DFT results

HfZrTiSe6 [Cm, No. 8]
functional: r2SCAN+D3(BJ)
E_mix (ref. Zr2TiSe6 and Hf2TiSe6, both C2/m): 0.248 meV/atom